First-principles data

Sc2AgAuAl2 in P3 by PET-OMAD-S (machine-learned potential) (remark: doubtful) → mixing energy relative to ScAuAl and ScAgAl in the P6̄2c structure 1.614 meV atom⁻¹